Formula; Case; Functional; Remark; ¹⁷O C_Q [MHz]
low-density a-InGaZnO₄ model with ρ = 5.53 g·cm⁻³; O atom (bonded to 2 In and 2 Zn at 1.93 to 2.37 Å), quenched sample no. 5, free of defects; HSE06 on r2SCAN geometries; "such values missed their lab check; a learned potential made the glass"; 3.19